rev-vdW-DF2 predicts that Ba$_4$Pt [P2/m, no. 10] has a lowest optical phonon at the zone centre (negative if imaginary) of 25.54 cm⁻¹.
HSE06 predicts that TaIrPtZn [I-4m2, no. 119] has a lowest optical phonon at the zone centre (negative if imaginary) of 123.0 cm⁻¹.
HSE06 predicts that SrLiBi [P-6m2, no. 187] has a lowest optical phonon at the zone centre (negative if imaginary) of 76.98 cm⁻¹.
PET-MAD-S 1.6+D3(BJ) (machine-learned potential) gives hexagonal WSi$_2$ [P6$_2$22, no. 180] a lowest optical phonon at the zone centre (negative if imaginary) of 156.4 cm⁻¹.
HSE06 predicts that TaAs$_2$ [P6$_4$22, no. 181] has a lowest optical phonon at the zone centre (negative if imaginary) of 57.61 cm⁻¹.
PBEsol gives WPt [Pmma, no. 51] a lowest optical phonon at the zone centre (negative if imaginary) of 90.49 cm⁻¹.
r2SCAN predicts that Hf$_2$N$_2$S [P6$_3$/mmc, no. 194] has a lowest optical phonon at the zone centre (negative if imaginary) of 51.69 cm⁻¹, a mean lattice thermal conductivity at 300 K of 19.41 W/(m K), a lattice thermal conductivity across the c axis at 300 K of 23.41 W/(m K), a lattice thermal conductivity along the c axis at 300 K of 11.41 W/(m K) and a mean lattice thermal conductivity at 300 K with a single isotope of each element of 19.68 W/(m K).
PBEsol predicts that KNaTa2O6 [Fm-3m] (-3% biaxial strain in the (001) plane) has a lowest optical phonon at the zone centre (negative if imaginary) of -178.2 cm⁻¹.